Simulation summary

At the PBE level, Hf2InS3 (hafnium indium sulfide) in P-3m1 shows a formation energy of -1.17 eV per atom.

According to PBE, BeAl2P2S in P-6m2 has a mean electron effective mass of 0.36 electron masses.

According to MACE-MPA-0 (machine-learned potential), NaLiTe2 in P63/mmc (-0.75% biaxial strain in the (0001) plane) has an energy relative to the unstrained cell of 0.582 meV/atom and a mean in-plane stress, positive in tension of -0.440 GPa.

At the PBEsol level, intermetallic ReRu in P3m1 (-1.5% biaxial strain in the (0001) plane) shows a density of states within about 0.2 eV of the Fermi level of 0.746 states/eV per atom, an energy relative to the unstrained cell of 15.78 meV/atom and a mean in-plane stress, positive in tension of -12.63 GPa.

At the rVV10 level, ordered ReS1.5Se0.5 in P3m1 shows a net magnetic moment of 0.05 μB per atom.

According to GW (G0W0 from PBE), HBr phase III in Cmc21 has a calculated smallest direct gap of 7.166 eV.

According to r2SCAN, Cs3Cl2Br in Immm (-3.6% uniaxial strain along [100]) has a mean electron effective mass of 0.39 electron masses.

According to PET-MAD-S 1.6 (machine-learned potential), Be3La2Sb4 (beryllium lanthanum antimonide) in P-6m2 has a bulk modulus of 48 GPa.